Calculated properties

compound & symmetry & method & enthalpy of formation [eV/atom] \\
\hline
tetragonal Al$_4$NiPtCu$_2$ & P4/mmm & PBEsol & -0.52 \\